Simulation summary

| formula | space group | method | mean atomic volume [A^3/atom] |
|---|---|---|---|
| In2Al4As5Bi | P3m1, No. 156 | r²SCAN | 26.1 |